Ca2InTaO6 (P21/c)
functional: HSE
computed smallest direct gap: 5.90 eV
computed E_g (with SOC): 5.65 eV
D_calc: 6.28 g/cc
energy above the lowest-energy combination of other phases: -8 meV/atom

Sb1 Sc1 Th1 (I4/mmm)
functional: r²SCAN
V/N: 27.5 Å³ per atom

Co4 Ta5 Te6 (P-3m1)
functional: r2SCAN+rVV10
formation enthalpy: -0.29 eV per atom

Al2 Se2 Te1 (I4_1md)
functional: HSE
computed smallest direct gap: 3.40 eV

Fe11 Na1 O16 (P1)
functional: r2SCAN+U
V/N: 10.8 Å³ per atom

Ba1 Cu1 Sb1 (P6_3/mmc)
functional: GGA-PBE
D_calc: 6.04 g/cc
energy above the lowest-energy combination of other phases: -43 meV/atom
cohesive energy of the solid: 3.42 eV per atom
DOS at the Fermi level: 0.088 per eV per atom

Tl2TiCl6 (Fm-3m)
functional: DD-r2SCANH with spin-orbit coupling
computed band-gap energy: 3.77 eV

CrVO4-type thallic phosphate
functional: GGA-PBE
shear modulus: 31 GPa
elastic modulus (E): 80 GPa

Al2 B1 La1 Os2 (P4/mmm)
functional: r²SCAN
computed band-gap energy: 0.00 eV

Ac1 Ge1 Mn2 N1 (Cmcm)
functional: r²SCAN
computed band-gap energy: 0.14 eV

Cl3 Lu1 O3 Sc2 (Pmmn)
functional: r2SCAN+rVV10
magnetization M: 0.00 μB/atom

Cl1 La5 Os1 S3 (R3m)
functional: r²SCAN
formation enthalpy: -1.83 eV per atom

dimanganese trioxide (R-3), double counting: following, kelvin: 600
functional: PBEsol+DMFT at 600 K
share of the density of states projected onto magnetic ions at the poorer gap edge in dynamical mean-field theory (0 if there is no gap or a wide band sets it): 51 %

Ba2AgWO6 (I4/m)
functional: r²SCAN
formation enthalpy: -2.36 eV per atom

LaB3O6 (R3)
functional: HSE
magnetization M: 0.00 μB/atom

La2 Mg1 (I4/mmm)
functional: GGA-PBE
shear modulus: 17 GPa
elastic modulus (E): 43 GPa

BiAu3I6 (C2/m)
functional: r2SCAN+rVV10
magnetization M: 0.00 μB/atom

SrFe2Se4 (I-4)
functional: r²SCAN
D_calc: 4.43 g/cc
energy above the lowest-energy combination of other phases: 35 meV/atom
cohesive energy of the solid: 3.92 eV per atom

Ca1 Cu1 F6 Li1 (R-3)
functional: r²SCAN
D_calc: 3.37 g/cc
energy above the lowest-energy combination of other phases: 48 meV/atom
cohesive energy of the solid: 4.25 eV per atom

Ba2 Cl1 Sb1 (Pnma)
functional: r2SCAN+rVV10
formation enthalpy: -1.94 eV per atom

VO2 (Fd-3m)
functional: GGA-PBE
largest atomic magnetic moment: 0.74 μ_B
volume magnetization μ_0M: 0.17 T
Fermi-level spin polarization magnitude: 84 %
energetic preference for ferromagnetism over the lowest-lying alternative ordering: 18 meV per magnetic atom

B2 F2 Hg1 Ti2 (P-3m1)
functional: r2SCAN+rVV10
magnetization M: 0.00 μB/atom

molybdenum mononitride (P6_3/mmc)
functional: r²SCAN
bulk modulus: 370 GPa
measured: MoN (δ, hexagonal): bulk modulus 345 GPa

lanthanum sulfochloride (P2_1/c)
functional: HSE
computed band-gap energy: 3.95 eV

Mg1 Si1 Y1 (P-62m)
functional: r²SCAN
largest atomic magnetic moment: 0.25 μ_B
volume magnetization μ_0M: 0.16 T
Fermi-level spin polarization magnitude: 6 %
energetic preference for ferromagnetism over the lowest-lying alternative ordering: 40 meV per magnetic atom

As4 K2 Li1 Ti3 (C222)
functional: r²SCAN
remark: the magnetic order is undecided
largest atomic magnetic moment: 0.85 μ_B
volume magnetization μ_0M: 0.14 T
energetic preference for ferromagnetism over the lowest-lying alternative ordering: 0.0 meV per magnetic atom

CoO (P63/mmc)
functional: r2SCAN+U
max. AM spin splitting: 0.86 eV
average altermagnetic (AM) splitting of opposite-spin bands: 0.080 eV
stabilization energy of the best altermagnetic state over the best non-altermagnetic state: 25.4 meV per magnetic atom

Ca1 O3 Th1 (Pnma)
functional: HSE
computed smallest direct gap: 5.69 eV

B2 C1 Hf2 (R-3m)
functional: GGA-PBE
bulk modulus: 239 GPa

H10 K4 Li2 Y3 (I4mm)
functional: GGA-PBE
magnetization M: 0.00 μB/atom

Mo1 Ru1 Tc1 Zn1 (P4/nmm)
functional: r²SCAN
formation enthalpy: -0.03 eV per atom

Fe5O3Cl9 (Amm2)
functional: r2SCAN+U+rVV10
largest atomic magnetic moment: 3.94 μ_B
volume magnetization μ_0M: 0.00 T
energetic preference for ferromagnetism over the lowest-lying alternative ordering: -52.2 meV per magnetic atom